Calculated properties

Formula  Symmetry  Theory  Calculated band gap by G0W0 [eV]
Li2N2H6Te  No. 12  G0W0@r²SCAN  4.30